r2SCAN gives the C$_{\mathrm{O}}$–N$_{\mathrm{O}}$ pair in baddeleyite (ZrO$_{2}$) (remark: a level of C_O–N_O may be missing) an association energy (positive = bound) for C$_{\mathrm{O}}$ (q = +3) + N$_{\mathrm{O}}$ (q = -1) → (C$_{\mathrm{O}}$–N$_{\mathrm{O}}$) (q = +2) of 2.69 eV, an association energy (positive = bound) for C$_{\mathrm{O}}$ (q = +2) + N$_{\mathrm{O}}$ (q = -1) → (C$_{\mathrm{O}}$–N$_{\mathrm{O}}$) (q = +1) of 2.48 eV and an association energy (positive = bound) for C$_{\mathrm{O}}$ (q = -2) + N$_{\mathrm{O}}$ (q = -1) → (C$_{\mathrm{O}}$–N$_{\mathrm{O}}$) (q = -3) of -0.40 eV. PBE0 gives the Nb$_{\mathrm{Hf}}$–F$_{\mathrm{i}}$ pair in m-HfO$_{2}$ (remark: Nb_Hf–F_i can rearrange into a lower defect; F_i can rearrange into a lower defect) an association energy (positive = bound) for Nb$_{\mathrm{Hf}}$ (q = +1) + F$_{\mathrm{i}}$ (q = -1) → (Nb$_{\mathrm{Hf}}$–F$_{\mathrm{i}}$) (q = 0) of 0.32 eV, an association energy (positive = bound) for Nb$_{\mathrm{Hf}}$ (q = 0) + F$_{\mathrm{i}}$ (q = -1) → (Nb$_{\mathrm{Hf}}$–F$_{\mathrm{i}}$) (q = -1) of 0.12 eV and an association energy (positive = bound) for Nb$_{\mathrm{Hf}}$ (q = -1) + F$_{\mathrm{i}}$ (q = -1) → (Nb$_{\mathrm{Hf}}$–F$_{\mathrm{i}}$) (q = -2) of -0.02 eV.